With r2SCAN+rVV10, we obtain for a free-standing (111) film of 6 cation layers cut from brookite (Pbca) TiO2 (indexed on a 9.2 × 5.4 × 5.1 Å cell, bare) (remark: not checked against measurements; the k-mesh can miss a band edge) an ionization energy averaged over both surfaces of 7.60 eV, a mean electron affinity of the two faces of 4.81 eV and a calculated energy gap (counting any surface states) of 2.78 eV.
With r²SCAN, we obtain for InGaZnO4 (space group R3m) with 4% Nb substitution on the Ga sublattice (4.9×10²⁰ cm⁻³) (crystal with Ga and Zn in separate layers, periodic array of neutral dopants, at the undoped r2SCAN lattice, site symmetry m, no spin-orbit coupling) (remark: not checked against measurements) a host-core-aligned shift of the valence band maximum (VBM) with doping of -0.010 eV, a Bloch character retained by the valence band edge of 91 %, a percentage contribution of niobium to the valence band maximum (VBM) of 0.1 %, an E_C(doped) − E_C(undoped) with the host cores aligned of -0.005 eV, a remaining spectral weight at the bottom of the conduction band of 99 % and a projection of the CBM state onto Nb of 0.3 %.